Calculated properties

At the r2SCAN level, Tl₂GeCl₄ [Aea2, #41] shows a r2SCAN high-frequency relative permittivity of 4.12.

According to r2SCAN, the Ti-Co-Rh compound TiCo₂Rh [P4/mmm, #123] has a root mean square Fermi velocity of 4.02 10⁵ m/s and an ω_p↑² − ω_p↓² (↑ majority spin, ↓ minority spin) of -8.7 eV².

At the r2SCAN level, RbIBr₂ [C2/m, #12] shows an ion-clamped dielectric constant of 4.08.

At the r2SCAN level, Sc2ON [Pmmn] shows a mass density of 4.45 g/cm³, a formation energy ΔE_cp relative to the most competing phases of 7 meV atom⁻¹, a cohesive energy (E_coh) of 6.68 eV per atom and an electronic density of states at the Fermi level N(E_F) of 0.24 per eV per atom.